DFT (r2SCAN) gives Si substituting for Al at the Σ5 (310)[001] symmetric tilt grain boundary in CsCl-type RuAl (substituting for Al 0.9 Å from the boundary plane, one solute atom per 0.84 nm²) (remark: not checked against measurements) a bulk-to-segregation-site energy difference for the solute, substitutional in bulk RuAl as reference (negative = exothermic segregation) of 0.04 eV.
DFT (r2SCAN) gives Mn on the Al site at the coincidence interface between RuAl(110) and Ti-terminated TiN(111) (solute occupying the most open Al site, one per 1.64 nm², surface cells matched 13:21, rotated by 11.3°, TiN strained 1.7% and -1.2%) (remark: not checked against measurements; an idealized interface, with no sites tried inside the TiN) a bulk-to-segregation-site energy difference for the solute, substitutional in bulk RuAl as reference (negative = exothermic segregation) of 0.16 eV.